{"compound": "gaseous Nb(O)Et3⁻", "system": "doublet, anion of: triethyloxoniobium", "method": "ωB97X-D3(BJ)", "energy of zero-point vibrations [eV]": 5.232}